Simulation summary

* Ta2Se (tantalum selenide) [#129], Mg substitutional on Ta (13-fold site), 1 in 16: HSE06+D3(BJ) density of states within about 0.4 eV of the Fermi level 0.314 states/eV per atom
* intermetallic Ca2TiIr3 [#194], neutral Ca antisite on the Ir site, 36-atom cell: r²SCAN+SOC density of states within about 0.4 eV of the Fermi level 0.623 states/eV per atom